Computed values

Within r²SCAN, a slab cut parallel to the (110) plane of ordered Zr0.5Ti0.5Pd (about 13 Å thick (on the ordered crystal's own axes), with Zn for the outermost Pd) (remark: doubtful) is found to have a work function Φ of 3.92 eV.
the InPtRhHf(100) surface in I-4m2, tetragonal (4.2 Å film) was studied in r²SCAN+SOC, where its work function Φ equals 4.22 eV.
Within HSE, the SnNbTiHf(110) surface in P4mm, tetragonal (12.3 Å film) is found to have a work function Φ of 4.45 eV.
Within HSEsol, the RhNbTaTi(110) surface in F-43m, cubic (8.9 Å film) is found to have a work function Φ of 4.48 eV.